First-principles data

Mn$_{2}$CoMgB [P4/mmm] / HSE06 / net magnetization: 1.79 μB/atom
C14H24Ge2 [C2/m], at 2 GPa / r2SCAN+D3(BJ) (remark: doubtful: the cell isn't fully relaxed) / volume: 8.6 Å³/atom
BiZn$_{4}$Se$_{2}$Cl [I4/mmm] / MACE-MPA-0 (machine-learned potential) / lowest zone-center optical phonon frequency (negative if imaginary): -47.41 cm^-1
Al$_{12}$Cr [Im$\bar{3}$] / optB86b-vdW / density of electronic states g(E) within roughly 0.4 eV on either side of the Fermi level: 0.399 states/eV per atom
SnInAg$_{2}$ [P2$_{1}$/m] / MACE-MPA-0 (machine-learned potential) (remark: doubtful: it relaxed to a cell whose proportions differ from the given one's by over 8%) / formation energy from the elements: 0.01 eV per atom
C4H10N2O4 [P212121], -1.5% biaxial strain in the (001) plane, other dimensions held / rVV10 / hole eff. mass (directional harmonic avg.): 4.369 m0 / elastic strain energy: 0.863 meV atom⁻¹ / average in-plane normal stress (+ tensile, − compressive): -1.214 GPa
CoRu$_{3}$WTi$_{3}$ [P4mm] / CHGNet 0.3.0 (machine-learned potential) / volume: 14.4 Å³/atom
Al$_{8}$P$_{5}$Sb$_{3}$ [Amm2] / PBEsol (remark: doubtful) / static dielectric constant: 12.0
C$_{3}$H$_{9}$ClSn [P2$_{1}$/m] / rVV10 / effective mass of electrons: 0.59 m0
Ca$_{3}$SO$_{6}$ [R$\bar{3}$], on the lattice of Ca3SeO6 / r2SCAN / effective mass of electrons: 0.54 m0
GaFeMnW [F$\bar{4}$3m] / MACE-MPA-0 (machine-learned potential) / v$_{L}$ (polycrystal): 5.313 km/s / speed of sound (shear waves, polycrystal): 2.709 km/s / θ$_{D}$ from the mean sound velocity: 383.3 K
Hg2Mg3S4Se [R3m] / r2SCAN / formation energy from the elements: -1.03 eV per atom